Compound  System  Theory  Remark  Result
low-density a-InGaZnO$_{4}$ (ρ = 5.53 g/cm³)  In atom (bonded to 6 O; 3.42 Å from the defect) at interstitial H (charge -1; as a hydroxyl; nearest metals In at 2.6 Å, Ga at 2.6 Å, Ga at 3.1 Å, In at 3.3 Å and Ga at 3.4 Å)  LAK on r2SCAN geometries  such values missed their lab check, which had only other elements; a learned potential made the glass; metals trap two of the electrons, and in HSE06 such forms are almost never as stable as charge +1  quadrupole coupling C_Q of ¹¹⁵In 190 MHz
(101)-oriented alpha-cristobalite SiO$_{2}$ with 4.9 Q3 Si-OH surface sites per nm²  band of the bend of OH bonded to Hf and Si (mixed with the Si-O stretch of O bonded to Hf and Si; 2 modes per cell) at the reacting site after the step O-HfCl3* + NH3 → O-HfCl2(NH2)* + HCl (earlier: HfCl4 binds at O-H and loses Cl as HCl), 1.6 nm² per periodic cell  r2SCAN+rVV10  such values missed their lab check in r2SCAN+rVV10; the product may have lower forms  harmonic wavenumber (intensity-weighted mean) 1044 cm-1; harmonic wavenumber with D in place of H 961 cm-1